crystal & symmetry & system & theory & remark & mean electron mass [electron masses] \\
\hline
ordered Sn$_{0.5}$Ge$_{0.5}$O$_{2}$ & Pmn2$_{1}$ & sheared by +1.12% between the [001] and [100] axes & PBE & doubtful: the differences between the cells may be largely numerical noise or rounding & 0.17 \\